DFT results

* perovskite CaTiO3 with 2 Nd for Ca and 1 Ca vacancy in 8 formula units, lowest arrangement found, stress-free, space group Pmm2: r2SCAN+rVV10 (remark: not checked against measurements) CN_eff(Nd) 10.0, Δr_max(Nd) from the ideal site 0.26 Å, average bond length dav of Ti 1.939 Å, minimum first-shell bond length R_min of Ti 1.832 Å, CN_eff(Ti) 5.6, Δr_max(Ti) from the ideal site 0.18 Å